DFT results

Within DD-PBE0 on HSE06 geometries, the Hf self-interstitial (Hfᵢ) in monoclinic HfO₂ (charge +1, spin 1/2, about C1 symmetry, nucleus: Hf with 7 O at 2.04 to 2.25 Å, 5.26 Å from the atom with the most spin) (remark: hardly checked against measurements for such a metal; the orbital term is left out, and may be large; the isotropic part lacks core polarization) is found to have an isotropic ¹⁷⁷Hf hyperfine coupling a of 13.6 MHz and an axial ¹⁷⁷Hf hyperfine coupling b (A∥ = a + 2b) of 0.49 MHz.